{"formula": "K2AgBiF6", "sg": "P21/c", "xc": "r²SCAN", "energy above hull [meV/atom]": 48, "cohesive energy [eV/atom]": 3.67, "density [g/cm³]": 4.69, "formation energy with spin-orbit coupling [eV/atom]": -2.399}